DFT results

We ran WC on a two-dimensional (2D) nanosheet of ordered Sn$_{0.5}$Ge$_{0.5}$S$_2$ (+2% in-plane uniaxial strain perpendicular to the shortest lattice vector, other dimensions fixed) and found that its calculated band gap is 0.92 eV.

We ran HSE06@PBE on SnGe3O8 (Cmmm) (+2.4% uniaxial strain along [010]) and found that its calculated band gap is 2.86 eV.

When HfIn$_2$CdO$_6$ (P$\bar{6}$m2, No. 187) is calculated with r²SCAN+D3(BJ), the calculated band gap is 0.00 eV.

When rock-salt ZnO (Fm$\bar{3}$m, No. 225) is calculated with HSE06 hybrid DFT, the calculated band gap is 2.66 eV. Experimentally, ZnO (phase not stated) has a band gap of 3.35 eV (bulk literature value).

We ran DFT-LDA on hexagonal BN (-1% [11$\bar{2}$0] uniaxial strain) and found that its calculated band gap is 3.38 eV. Experimentally, unstrained BN (hexagonal, P63/mmc) has a band gap of 6.4 eV (approximate).

We ran HSE06@PBE on PbCs$_2$GeI$_6$ (Fm$\bar{3}$m, No. 225) and found that its calculated band gap is 1.17 eV.

We ran HSEsol on MoSTe (R3m, No. 160) and found that its calculated band gap is 0.74 eV.

When a two-dimensional (2D) nanosheet of Bi$_2$MnTe$_4$ is calculated with r2SCAN meta-GGA, the calculated band gap is 1.06 eV.

When HfS2 (P-3m1) (on the lattice of HfSe2) is calculated with LDA+SOC, the calculated band gap is 1.10 eV. In the lab, unstrained HfS2 (P-3m1) shows a band gap of 1.96 eV (indirect).

We ran rVV10 on a two-dimensional (2D) nanosheet of MnCl$_2$ (remark: not the ground state) and found that its calculated band gap is 1.63 eV.

When cubic ZrO$_2$ is calculated with GW (G0W0 from PBE), the calculated band gap is 4.78 eV. Experimentally, it has a band gap of 5.8 eV (cubic fluorite, indirect).

We ran r²SCAN+rVV10 on Os$_2$RbC$_6$ (Fd$\bar{3}$m, No. 227) (with the lattice vectors of RbOs$_2$O$_6$) (remark: doubtful: the cell isn't fully relaxed) and found that its calculated band gap is 0.00 eV.